rev-vdW-DF2 predicts that a nanosheet of SnGeSeTe (space group Pmc2₁, No. 26) (thickness 1 layer) has a formation energy of -0.07 eV per atom.

GGA-PBEsol predicts that ordered Ta₀.₅Nb₀.₅N (space group P6̄, No. 174) has a formation energy of -1.37 eV per atom.

GGA-PBE predicts that HfTiCN (space group P4/mmm, No. 123) (remark: doubtful: it includes the strain energy of another functional's geometry) has a formation energy of -1.31 eV per atom.

rev-vdW-DF2 gives herzenbergite (tin monosulfide) (remark: doubtful: it includes the strain energy of another functional's geometry) a formation energy of -0.61 eV per atom. In experiments on SnS (Pnma), the formation enthalpy is -100 kJ/mol (298 K).

SCAN gives a nanosheet of TiZrHf₂N₄Br₄ (space group Fmm2, No. 42) (thickness 1 layer) (remark: doubtful: it includes the strain energy of another functional's geometry) a formation energy of -1.91 eV per atom.

GGA-PBE gives ordered Sc₀.₇₅In₀.₂₅N (space group Pmmm, No. 47) (remark: doubtful: it includes the strain energy of another functional's geometry) a formation energy of -1.31 eV per atom.

WC predicts that a nanosheet of β-indium monoselenide (thickness 1 layer) (remark: doubtful: it includes the strain energy of another functional's geometry) has a formation energy of -0.48 eV per atom.

PBE+D3(BJ) predicts that 4H-CdI2 (space group P63mc) has a formation energy of -0.88 eV per atom. When CdI2 (hexagonal) is measured, the formation enthalpy is -203.3 kJ/mol, or -0.7024 eV/atom (298 K).

WC gives GaInAsBi (space group R3m, No. 160) (remark: doubtful: it includes the strain energy of another functional's geometry) a formation energy of -0.07 eV per atom.

GGA-PBEsol gives Ga₆PAs₅ (space group P3m1, No. 156) a formation energy of -0.31 eV per atom.

MACE-MPA-0 (machine-learned potential) predicts that Au₂Rb₅CsGe₈ (space group Pmm2, No. 25) has a formation energy of -0.26 eV per atom.

PBE+D3(BJ) gives GeCN₂O (space group Cc, No. 9) a formation energy of -0.19 eV per atom.

SevenNet-l3i5 (machine-learned potential) predicts that Ta₃Ge₄Si₂ (space group C222, No. 21) has a formation energy of -0.30 eV per atom.

BLYP gives MoWGe₂Si₂ (space group Cmmm, No. 65) (remark: doubtful: it includes the strain energy of another functional's geometry) a formation energy of 0.16 eV per atom.

GGA-PBE gives Ga₂Al₃AsSb₄ (space group Cm, No. 8) (remark: doubtful: it includes the strain energy of another functional's geometry) a formation energy of -0.21 eV per atom.

GGA-PBEsol predicts that alpha-gallium oxide (space group R3̄c, No. 167) has a formation energy of -1.93 eV per atom. When Ga2O3 (C2/m) is measured, the formation enthalpy is -1080 kJ/mol (298 K).